Calculated properties

1. α-Al2O3 (R-3c), Hf on Al's site next to interstitial O, charge +2, spin 1/2, about C1 symmetry: HSE06 net spin on all the Al atoms 0.00 electrons, net spin on all the Hf atoms 0.00 electrons, net spin on all the O atoms 1.01 electrons